Simulation summary

Ga_Hf defect near the interface between amorphous HfO2 and the amorphous InGa3Zn2O8 beneath it (6.1 Å into the amorphous HfO2 from interface 1, at a site bonded to 7 O) was studied in HISS (remark: one site in one model; a metastable level in HSE06; the same calculation in HSE06 missed its lab check), where its defect level (0/-1) above EV of a-InGa3Zn2O8 equals 2.08 eV.
Within TASK, S-decorated O vacancy near the interface of amorphous Al2O3 on amorphous InGa3Zn2O8 (0.3 Å into the amorphous InGa3Zn2O8 from interface 1) (remark: one site in one model; a metastable level in HSE06; the glass itself may hold the carrier; the passivant doesn't stay bonded at the defect; includes a wider rearrangement of the stack; an unsure charge correction; its depth differs with its charge; the same calculation in HSE06 missed its lab check) is found to have a defect level (+6/+5) above EV of a-InGa3Zn2O8 of 2.20 eV and a defect level (+5/+4) above EV of a-InGa3Zn2O8 of 0.42 eV.